First-principles data

compound, case, method, remark, O 1s BE shift (initial state only) vs. mean O BE of the defect-free film [eV], "ΔEB(O 1s, initial state) with respect to the same site in the defect-free cell [eV]"
amorphous In-Zn mixed oxide with a molar In-to-Zn ratio of 1:5, "O atom (bonded to 4 Zn; 3.65 Å from the defect) at an O vacancy (charge +2; the missing O was bonded to 4 Zn; nearest metals Zn at 1.7 Å, Zn at 2.4 Å, Zn at 2.7 Å, Zn at 2.9 Å and In at 3.1 Å)", r²SCAN, "not checked against measurements; a learned potential made the glass; includes a lasting rearrangement of the glass; without the cell's charged background, about 0.2 eV higher per unit of positive charge; with the core hole its sign may differ", 0.37, 0.38